DFT results

1. HfZrO4 (No. 65), point defect Pd_Zr, chemical potentials referenced to the elemental phases: HSE06 (remark: a hybrid suits this metal reservoir poorly; not checked against measurements) formation energy at the VBM for charge state -4 24.00 eV
2. hafnon (HfSiO4), point defect Au_i, at the chemical-potential limit giving the lowest formation energy, Δμ(Au) = 0 eV (elemental reference): r2SCAN with HSE06 band edges (remark: a lower state may be missing; an unsure finite-size correction; not checked against measurements) formation energy at the VBM for charge state +3 0.74 eV
3. cubic InAl3P4 (No. 215), point defect Ti_i, chemically ordered alloy, growth conditions giving the lowest formation energy, Δμ(Ti) = -1.89 eV with respect to elemental Ti: r2SCAN with HSE06 band edges (remark: a lower state may be missing; the defect may not keep this charge in a larger cell; not checked against measurements) formation energy at the VBM for charge state -2 9.64 eV
4. cubic Ga3AlP4 (No. 215), point defect Ni_Ga, alloy with ordered site occupancies, growth conditions best suited to forming the defect, μ_Ni − μ_Ni(elemental) = -0.66 eV, μ_Ga − μ_Ga(elemental) = -0.74 eV: r2SCAN with HSE06 band edges (remark: not converged with the cell's size; not checked against measurements) formation energy at the VBM for charge state +1 1.92 eV
5. Ga7AlAs8 (F-43m), interstitial N, an ordered alloy, in the growth that favours it most, with chemical potentials relative to the elements of -2.01 eV for N: r2SCAN with HSE06 band edges (remark: a lower state may be missing; the defect may not keep this charge in a larger cell; not checked against measurements) formation energy at the VBM for charge state +2 4.87 eV
6. cubic MgZn3Se4 (No. 215), point defect Pt_Zn, alloy with ordered site occupancies, growth conditions best suited to forming the defect, μ_Pt − μ_Pt(elemental) = -0.21 eV, μ_Zn − μ_Zn(elemental) = -1.12 eV: r2SCAN with HSE06 band edges (remark: not checked against measurements) formation energy at the VBM for charge state +2 1.28 eV, formation energy at the VBM for charge state +1 1.27 eV, formation energy at the VBM for charge state 0 2.09 eV, formation energy at the VBM for charge state -1 3.75 eV, formation energy at the VBM for charge state -2 6.10 eV, midgap formation energy 2.09 eV
7. FeSi-type RuSi (No. 198), point defect Pd_i, at the chemical-potential limit giving the lowest formation energy, Δμ(Pd) = -0.37 eV (elemental reference): r2SCAN with HSE06 band edges (remark: an unsure finite-size correction; a lower state may be missing; not checked against measurements) formation energy at the VBM for charge state 0 5.43 eV, formation energy at the VBM for charge state -1 5.92 eV, midgap formation energy 5.43 eV
8. tetragonal MgZnSe2 (No. 115), point defect La_Mg, alloy with ordered site occupancies, growth conditions best suited to forming the defect, μ_La − μ_La(elemental) = -3.4 eV, μ_Mg − μ_Mg(elemental) = -1.3 eV: r2SCAN+rVV10 with HSE06 band edges + a hydrogenic model with r2SCAN's band mass (remark: not checked against measurements) formation energy at the VBM for charge state 0 2.79 eV
9. diamond cubic Si (No. 227), point defect Na_Si, growth conditions chosen to minimise the dopant's formation energy, chemical potentials of -0.14 eV (Na) and 0 eV (Si) referenced to the elements: r2SCAN with HSE06 band edges (remark: not converged with the cell's size; not checked against measurements) formation energy at the VBM for charge state +3 3.81 eV
10. monoclinic HfO2, point defect Br_O, 4e Wyckoff site, 3 Hf + 1 O neighbours, mean distance 2.19 Å, chemical potentials set to the elemental phases: HSE06 (remark: not checked against measurements) formation energy at the VBM for charge state +3 1.05 eV
11. GaAl7N8 (Cm), Pt on Ga's site, an ordered alloy, with the pure elements as reservoirs: HSE06 (remark: a hybrid suits this metal reservoir poorly; not checked against measurements) formation energy at the VBM for charge state -2 12.15 eV, formation energy at the VBM for charge state -3 16.38 eV
12. monoclinic ScAl7N8 (No. 8), point defect Au_i, ordered structure, atoms exchanged with the bulk elements: HSE06 (remark: a lower state may be missing; not checked against measurements) formation energy at the VBM for charge state -3 21.36 eV